DFT results

## Zr2AlN (P63/mmc)
r2SCAN meta-GGA results
bulk modulus B: 151 GPa

## Sc3Ir4Zn (P4/mmm)
r2SCAN meta-GGA results
net magnetization: 0.00 μB/atom

## SbAsSe<sub>3</sub> (P2<sub>1</sub>/c)
r2SCAN+rVV10 results
theoretical density: 5.23 g/cm^3
ΔE vs. competing phases: 19 meV atom⁻¹
cohesive energy: 2.99 eV per atom

## LaVGe<sub>3</sub> (P6<sub>3</sub>/mmc), double counting: fixed, bands: pbesol, kelvin: 600
PBEsol+DMFT at 600 K with a fixed double counting results
proportion of states on the magnetic ions at the poorer edge of the DMFT band gap, defined as 0 if the gap is absent or set by a broad band: 0.00 %

## YPtSb (F-43m), type: ZrBeSi
revTPSS results
energy of the ZrBeSi-type phase relative to this phase: 120 meV atom⁻¹

## Dy<sub>3</sub>Co<sub>6</sub>Ge<sub>5</sub> (Immm)
r2SCAN meta-GGA results
bulk modulus B: 121 GPa

## CoAlSi (Pnma), temperature: 1600
PET-MAD results
max(α<sub>a</sub>, α<sub>b</sub>, α<sub>c</sub>) − min(α<sub>a</sub>, α<sub>b</sub>, α<sub>c</sub>) for 300–1600 K (MD, universal ML potential): 4.2 ppm/°C

## RbAlP (P-3m1)
r2SCAN meta-GGA results
enthalpy of formation: -0.42 eV per atom

## BaAlSi<sub>5</sub>O<sub>2</sub>N<sub>7</sub> (P1)
AFQMC on the volume (with the RPA's size correction) results
bulk modulus from auxiliary-field quantum Monte Carlo: 158.8 GPa
V<sub>0</sub> (AFQMC): 12.25 Å³/atom
relative AFQMC correction to the equilibrium volume: 0.2 %

## Hg4SiS6 (Cc), (111) surface
r2SCAN meta-GGA results
remark: perhaps lowered by a distortion
surface energy: 0.26 J m-2

## tetragonal BaO<sub>2</sub>
HSE06 hybrid DFT results
calculated E<sub>g</sub> (direct): 3.82 eV

## La3SiSb (Cmmm)
r2SCAN+rVV10 results
shear modulus of elasticity: 31 GPa
Young's modulus E: 78 GPa